DFT (PBE) gives the (311) surface of diamond cubic Si (9.8 Å thick hydrogen-passivated film) a surface energy relative to the bulk and H2 molecules of 0.353 J/m².

rSCAN gives the (10$\bar{1}$0) surface of wurtzite SiC (5.4 Å thick hydrogen-passivated film) (remark: doubtful: it includes the strain energy of another functional's geometry) a surface energy relative to the bulk and H2 molecules of -0.043 J/m².

DFT (PBEsol) gives the (11$\bar{2}$0) surface of hexagonal-diamond Ge (8.0 Å thick hydrogen-passivated film) a surface energy relative to the bulk and H2 molecules of 0.371 J/m².

DFT (PBE) predicts that the (11$\bar{2}$0) surface of rhombohedral ordered Si$_{0.5}$Ge$_{0.5}$ (space group R3m) (9.9 Å thick hydrogen-passivated film) has a surface energy relative to the bulk and H2 molecules of 0.237 J/m².

MACE-MPA-0 (machine-learned potential) gives the (100) surface of GeSi5 (space group Imm2) (7.7 Å film, hydrogen-capped) a surface energy relative to the bulk and H2 molecules of 0.070 J/m².

DFT (r2SCAN) gives the (0001) surface of rhombohedral ordered Sn$_{0.5}$Ge$_{0.5}$ (space group R$\bar{3}$m) (21.5 Å thick hydrogen-passivated film) (remark: doubtful: it includes the strain energy of another functional's geometry) a surface energy relative to the bulk and H2 molecules of 0.433 J/m².

DFT (PBEsol) gives the (110) surface of diamond (C) (5.0 Å thick hydrogen-passivated film) a surface energy relative to the bulk and H2 molecules of -0.817 J/m².